Crystal & Symmetry & System & Theory & Result \\
\hline
Ir1 O4 Sc1 & P2$_{1}$/c & - & HSE06 hybrid DFT & calculated minimum direct energy gap 1.34 eV \\
CuInPb2 & Cmcm & - & r2SCAN meta-GGA & mass per unit volume 9.82 g cm⁻³; energy relative to competing phases 71 meV atom⁻¹; crystal binding energy relative to isolated atoms 2.94 eV per atom; density of states at the Fermi energy 0.42 per eV per atom \\
CsSn$_{2}$CN$_{3}$H$_{6}$Br$_{6}$ & R3 & - & r2SCAN+rVV10 & magnetization M 0.00 μB per atom \\
Au3 N4 Ti6 & P3m1 & - & r2SCAN meta-GGA & volume per atom 12.5 A^3/atom \\
Co3 Fe2 Hf1 & P$\bar{3}$m1 & - & r2SCAN meta-GGA & volume per atom 12.9 A^3/atom \\
Bi2 Hf3 Lu2 O12 & P$\bar{1}$ & - & r2SCAN meta-GGA & mass per unit volume 9.72 g cm⁻³; energy relative to competing phases 46 meV atom⁻¹; crystal binding energy relative to isolated atoms 6.61 eV per atom \\
Hf13Ta2WC9N7 & P4/mmm & - & r2SCAN meta-GGA & enthalpy of formation -1.36 eV per atom \\
Cu2 Ni1 Sn1(100) slab & Pmmn & slab: large & BEEF-vdW, on RPBE's structures & energy of adsorption E$_{ad}$ of hydrogen at the BEEF-vdW level -0.23 eV; energy of adsorption E$_{ad}$ of sulfur at the BEEF-vdW level -1.21 eV; BEEF-vdW adsorption energy of H relative to that of S 0.98 eV \\